According to HISS, ordered W₀.₅Mo₀.₅Si (Imm2, #44) has a DOS within ~0.2 eV of EF of 0.279 states/eV per atom and a ⟨vF⟩ of 5.198 10⁵ m/s.
According to SCAN, Pt₃W (Pmmm, #47) has a DOS within ~0.2 eV of EF of 0.600 states/eV per atom and a ⟨vF⟩ of 6.138 10⁵ m/s.
According to r²SCAN, CoIrTa (P6₃/mmc, #194) has a DOS within ~0.2 eV of EF of 0.693 states/eV per atom, a G_VRH of 137.0 GPa, a Hill-averaged Young's modulus of 356.8 GPa, a C11 of 514.3 GPa, a C12 of 245.3 GPa and a C13 of 156.1 GPa.
According to SCAN+rVV10, SrScGa2 (Amm2) has a DOS within ~0.2 eV of EF of 0.622 states/eV per atom and a ⟨vF⟩ of 3.782 10⁵ m/s.
At the MS1 level, Pt₂Sc₃Mg (P4/mmm, #123) shows a DOS within ~0.2 eV of EF of 0.561 states/eV per atom.
At the PBEsol level, Mo2NbSb (P42/mmc) shows a DOS within ~0.2 eV of EF of 0.540 states/eV per atom, a G_VRH of 107.3 GPa, a Hill-averaged Young's modulus of 277.2 GPa, a C11 of 412.0 GPa, a C12 of 133.5 GPa and a C13 of 134.1 GPa.
According to vdW-DF-cx, Ag2GaAl2 (P2/m) has a DOS within ~0.2 eV of EF of 0.369 states/eV per atom.
At the HSE06 level, MgInZr₂ (P4/mmm, #123) shows a DOS within ~0.2 eV of EF of 0.753 states/eV per atom, a ⟨vF⟩ of 4.000 10⁵ m/s, a G_VRH of 37.11 GPa, a Hill-averaged Young's modulus of 96.34 GPa, a C11 of 113.7 GPa and a C12 of 74.98 GPa.
At the HISS level, Cd₄PbSeTe₄ (I4/mmm, #139) (on the lattice of PbSn4SeTe4) shows a DOS within ~0.2 eV of EF of 0.243 states/eV per atom.
At the WC level, PtTa (P4/nmm, #129) shows a DOS within ~0.2 eV of EF of 0.473 states/eV per atom and a ⟨vF⟩ of 5.536 10⁵ m/s.
At the PBEsol level, InZr₃Hf₂ (P4/mmm, #123) shows a DOS within ~0.2 eV of EF of 1.196 states/eV per atom, a G_VRH of 42.57 GPa, a Hill-averaged Young's modulus of 111.8 GPa, a C11 of 169.7 GPa, a C12 of 40.78 GPa and a C13 of 84.25 GPa.
At the LDA level, Cu₂MgBa (R-3m, #166) shows a DOS within ~0.2 eV of EF of 0.566 states/eV per atom and a ⟨vF⟩ of 5.000 10⁵ m/s.
According to PBEsol, MnTi₄Hf (C2/m, #12) (-2.4% biaxial strain in the (001) plane) has a DOS within ~0.2 eV of EF of 0.866 states/eV per atom, an energy relative to the unstrained structure of 15.70 meV atom⁻¹ and an average of the two in-plane principal stresses (tension taken as positive) of -6.566 GPa.
According to r2SCAN+rVV10, NiRu (P-3m1, #164) has a DOS within ~0.2 eV of EF of 1.317 states/eV per atom and a ⟨vF⟩ of 2.927 10⁵ m/s.
According to LDA (VWN), NbHf₂N (Cmmm, #65) has a DOS within ~0.2 eV of EF of 0.538 states/eV per atom and a ⟨vF⟩ of 3.404 10⁵ m/s.
At the r2SCAN+SOC level, TiSSe (P2₁/m, #11) shows a DOS within ~0.2 eV of EF of 0.156 states/eV per atom.